{"formula": "Al3P2As", "sg": "I-4m2", "xc": "SCAN", "remark": "doubtful", "mean electron effective mass [electron masses]": 0.33}
{"formula": "monoclinic Ga2STe2", "sg": "Cc", "xc": "r²SCAN", "mean electron effective mass [electron masses]": 0.34}